Calculated properties

When a Zn atom (bonded to 4 O; 3.64 Å from the defect) at an O vacancy holding one H (charge +1; as H on metal; the missing O was bonded to 1 In, 1 Ga and 1 Zn; nearest metals Ga at 1.8 Å, Zn at 2.0 Å, In at 2.5 Å, Zn at 3.3 Å and In at 3.8 Å) in amorphous In-Ga-Zn oxide (In:Ga:Zn = 5:1:6) is calculated with r2SCAN (remark: not checked against measurements; a learned potential made the glass; without the cell's charged background, about 0.2 eV higher per unit of positive charge; with the core hole its sign may differ), the Zn 1s binding energy shift in the initial-state approximation, relative to the Zn mean in the pristine film is 0.09 eV and the Zn 1s BE shift (initial state only, same atom, defective minus pristine) is -0.06 eV. We ran r2SCAN on a Zn atom (bonded to 5 O; 3.33 Å from the defect) at an O vacancy holding one H (charge -1; as H on metal; the missing O was bonded to 2 In and 1 Zn; nearest metals In at 1.7 Å, In at 2.1 Å, Zn at 2.1 Å, In at 3.4 Å and In at 3.5 Å) in a-InGaZnO (In:Ga:Zn = 4:2:3) (remark: not checked against measurements; a learned potential made the glass; metals trap two of the electrons, and in HSE06 such forms are almost never as stable as charge +1; without the cell's charged background, about 0.2 eV higher per unit of positive charge; with the core hole its sign may differ) and found that its Zn 1s binding energy shift in the initial-state approximation, relative to the Zn mean in the pristine film is -0.06 eV and its Zn 1s BE shift (initial state only, same atom, defective minus pristine) is 0.04 eV.